| formula | symmetry | functional | calculated band-gap energy [eV] |
|---|---|---|---|
| Pt2Ni3B2 | C2/m | r²SCAN | 0.00 |
| Zn2Hg2Te3Se | C2 | HSE06 | 0.94 |
| Al2Y5Te2 | Cmce | r²SCAN | 0.00 |
| Pb7GeO16 | Immm | HSEsol | 0.51 |